Computed values

Sc2InAlN4 [C2/m, No. 12]
functional: GGA-PBE
reciprocal of the direction-averaged inverse hole effective mass: 0.662 m_0
GH: 117.2 GPa
Hill-averaged Young's modulus: 292.4 GPa
Poisson's ratio (Voigt–Reuss–Hill average): 0.247
vL (polycrystal): 8.083 km/s

La3LuO6 [P3m1], (11-20) surface, 5.8 Å film
functional: GGA-PBE
γ_surf: 0.99 J m⁻²

IrCoGe2 [P21], (001) surface, 4.8 Å film
functional: MACE-MPA-0 (machine-learned potential)
γ_surf: 1.08 J m⁻²

HgZnSeTe [R3m]
functional: PBE0
remark: doubtful: the run may have ended in a false, metastable or unconverged electronic or spin state
computed largest energy gap near the Fermi level: 0.719 eV
computed HOMO-LUMO gap: 0.719 eV

Ga2AsP [P3m1, No. 156], neutral Ga-on-P antisite (GaP) (site 2 of 3), 36-atom cell
functional: revPBE
remark: doubtful
net μ_spin per cell: 0.266 μB
maximum atom-resolved spin moment: 0.031 μB

tetragonal NaTaO3 [P4/mbm], neutral H interstitial, 30-atom cell
functional: DFT-LDA
maximum host-atom displacement: 0.520 Å

(100)-oriented SrPd2P2 surface [I4/mmm, No. 139], 4.2 Å film
functional: r2SCAN meta-GGA
remark: doubtful
density of states N(E) averaged over approximately EF ± 0.2 eV: 0.270 states/eV per atom

SnGe2N4 [Pm, No. 6]
functional: HSE06 hybrid DFT
computed band gap: 2.49 eV

(100)-oriented NiCu5 surface [C2/m, No. 12], 12.2 Å film
functional: GGA-PBE
remark: doubtful: it includes the strain energy of another functional's geometry
γ_surf: 1.74 J m⁻²

(010)-oriented Ga2Al3As3Sb2 surface [Cm, No. 8], 6.3 Å film
functional: GGA-PBE
computed band gap: 0.23 eV

fluorite CdF2 [Fm-3m], (111) surface, 9.5 Å film
functional: GGA-PBEsol
electron affinity: 5.33 eV
lab value: CdF2 (fluorite, Fm-3m): electron affinity 4 eV (single crystal, photoemission yield)

(110)-oriented TiSnSe4 surface [Imma, No. 74], 7.8 Å film
functional: GGA-PBEsol
γ_surf: 0.30 J m⁻²

orthorhombic tridymite (SiO2) [C222_1, No. 20], (110) facet, 4.4 Å film
functional: PBE+D3
γ_surf: 0.65 J m⁻²
lab value: SiO2 (phase not stated): mean surface energy 0.287 J/m²

WSnSe4 [P-6m2, No. 187], Bi replacing Sn (BiSn), 1 in 4
functional: PBE+D3(BJ)
substitution energy E_sub: 0.52 eV

(110)-oriented Co2FeAl surface [Fm-3m, No. 225], 8.0 Å film
functional: GGA-PBEsol
γ_surf: 2.61 J m⁻²

Sn2GeSi [R3m, No. 160]
functional: SCAN
density of states N(E) averaged over approximately EF ± 0.4 eV: 0.034 states/eV per atom